{"compound": "Ti3Sn", "space_group": "Cmcm", "system": "partner: MgO(001)", "method": "a learned potential, on a structure that it relaxed and DFT didn't", "work of adhesion Wad with MgO(001) from a machine-learning potential (structure relaxed with that potential, not DFT) [J m⁻²]": 0.62}
{"compound": "Fe4Co5", "space_group": "I4/mmm", "system": "partner: MgO(001), face: (0 0 1)", "method": "a learned potential, on a structure that it relaxed and DFT didn't", "work of adhesion Wad with MgO(001) from a machine-learning potential (structure relaxed with that potential, not DFT) [J m⁻²]": 1.98, "wetting ratio with the (001) surface of MgO predicted by a machine-learning force field on a geometry optimised by that force field and not by DFT": 0.35, "interfacial energy with MgO(001) from a machine-learning potential (structure relaxed with the potential, not DFT) [J m⁻²]": 2.00}
{"compound": "ScZr₂In", "space_group": "P4/mmm", "system": "partner: MgO(001), face: (1 1 1)", "method": "a learned potential, on a structure that it relaxed and DFT didn't", "work of adhesion Wad with MgO(001) from a machine-learning potential (structure relaxed with that potential, not DFT) [J m⁻²]": 0.60, "wetting ratio with the (001) surface of MgO predicted by a machine-learning force field on a geometry optimised by that force field and not by DFT": 0.18, "interfacial energy with MgO(001) from a machine-learning potential (structure relaxed with the potential, not DFT) [J m⁻²]": 2.25}